Computed values

When Al1 Cu2 Y1 (Fm3̄m, no. 225) is calculated with PBEsol (remark: without LO-TO splitting), the maximum zone-center phonon frequency (no LO-TO splitting) is 242 cm^-1.
We ran r2SCAN on Co2 Ru1 Ta1 (I4/mmm, no. 139) (ε_biax = +0.8% in the (001) plane) and found that its V/N is 13 Å3/atom.
When F6 Mn1 Na2 (P3̄1m, no. 162) (spin-unpolarized) is calculated with r2SCAN+rVV10, the V/N is 12 Å3/atom.
When Al2 Mo1 Ti3 (P3̄m1, no. 164) (under uniaxial strain of -0.75% in the [0001] direction) is calculated with r2SCAN, the mean transverse normal strain is 0.146 %.
When Al4 S1 Se4 Te1 (Pmm2, no. 25) ((100) biaxial strain, ε_∥ = +3%, ε_⊥ = 0) is calculated with evGW@r2SCAN, the computed band gap is 4.1 eV.
When As4 N3 Na1 O6 (P6/mmm, no. 191) is calculated with r2SCAN+D3(BJ), the formation energy from the elements is -1.0 eV per atom.
We ran r2SCAN on Hf1 W4 Zr1 (F4̄3m, no. 216) and found that its computed band gap is 0.0 eV.
When Al1 Hf2 Zn1 (Amm2, no. 38) is calculated with SOGGA, the computed band gap is 0.0 eV.